{"compound": "amorphous HfO₂ surface with an OH density of 6.7 nm⁻²", "system": "reaction Hf(NMe2)4 → HfC8H24N4(H)* (in which the surface's O-H bond parts, with what it took from the surface in brackets; Hf(NMe2)4 = tetrakis(dimethylamido)hafnium) at a full inhibitor layer of benzotriazole (bound by benzotriazole + OH* → C6H4N3* + H2O; 4.2 per nm²), at a gas pressure of 10 Pa, in a 1.19 nm² simulation cell", "method": "transition-state theory on r²SCAN+rVV10", "remark": "not checked against measurements; a product has no bond to the surface, and might desorb; includes a rearrangement of the surface; one patch of a glass that a learned potential made; other bonds change too; the inhibitors move aside, over an unknown barrier; with estimated vibrations", "log10 of the net rate per site in s⁻¹, ignoring competing reactions (150 °C)": -23.4, "log10 of the net rate per site in s⁻¹, ignoring competing reactions (250 °C)": -20.0, "log10 of the net rate per site in s⁻¹, ignoring competing reactions (350 °C)": -17.6}
{"compound": "clean (100) facet of Cu", "system": "MoCl5 adsorbed, at a gas pressure of 10 Pa, in a 1.01 nm² simulation cell", "method": "transition-state theory on rev-vdW-DF2//r²SCAN+rVV10", "remark": "this method missed its lab check on desorption", "log10 of the equilibrium fractional coverage by the intact molecule, ignoring reactions (250 °C)": 0.0}
{"compound": "clean (110) facet of W", "system": "reaction [C5H14NSi]* + Al(iBu)3 → iBu* + [C5H14NSi]Al(iBu)2* (Al(iBu)3 = triisobutylaluminium) at a full inhibitor layer of (dimethylamino)trimethylsilane (bound by SiMe3(NMe2) → SiC5H14N* + ½ H2; 2.0 per nm²), at a gas pressure of 10 Pa, in a 1.48 nm² simulation cell", "method": "transition-state theory on r²SCAN+rVV10", "remark": "not checked against measurements; the product can fall back, so it assumes a further step that takes 1 s; with estimated vibrations", "log10 of the net rate per site in s⁻¹, ignoring competing reactions (150 °C)": -25.6, "log10 of the net rate per site in s⁻¹, ignoring competing reactions (250 °C)": -21.5, "log10 of the net rate per site in s⁻¹, ignoring competing reactions (350 °C)": -20.1}
{"compound": "methylated a-SiO₂ (SiOCH model) with 2.8 Si-CH₃ and 1.4 OH per nm²", "system": "reaction Ru(tmm)(CO)3 → Ru(tmm)(CO)2* + CO (Ru(tmm)(CO)3 = tricarbonyl(trimethylenemethane)ruthenium) at a full inhibitor layer of 1,3-diisopropylimidazol-2-ylidene (bound by IiPr + H* → C9H17N2*; 0.7 per nm²), simulation cell cross-section 1.45 nm²", "method": "rev-vdW-DF2//r²SCAN+rVV10", "remark": "not checked against measurements; one patch of a glass that a learned potential made; the slab may have a lower form", "reaction energy (from the separated reactants to the adsorbed products) [eV]": 0.34, "reaction energy (from the separated reactants to the separated products) [eV]": 0.48}
{"compound": "bare Ru(0001)", "system": "reaction Hf(MeCp)2Me2 → Hf(MeCp)Me2* + MeCp* (Hf(MeCp)2Me2 = dimethylbis(methylcyclopentadienyl)hafnium) at a full inhibitor layer of aniline (bound by aniline → C6H6N* + ½ H2; 1.9 per nm²), 1.57 nm² cell", "method": "rev-vdW-DF2//r²SCAN+rVV10", "remark": "not checked against measurements; other bonds change too", "reaction energy (from the separated reactants to the adsorbed products) [eV]": 0.14}
{"compound": "bare TiN(100) surface", "system": "reaction Ru(acac)2(CO)2 → C12H13O6Ru* + H* (by C-H scission, with the H going to the surface's N; Ru(acac)2(CO)2 = bis(acetylacetonato)dicarbonylruthenium) at a full inhibitor layer of butanethiol (bound by BuSH → C4H9S* + ½ H2; 5.6 per nm²), less one molecule per cell,, at a gas pressure of 10 Pa, in a 1.78 nm² simulation cell", "method": "transition-state theory on optB88-vdW//r²SCAN+rVV10", "remark": "not checked against measurements; from a constrained structure, not a true saddle; its electronic state is in doubt; the reference layer relaxed to a lower form; with estimated vibrations", "log10 of the rate constant of the reaction from the adsorbed state in s⁻¹ (250 °C)": -35.2}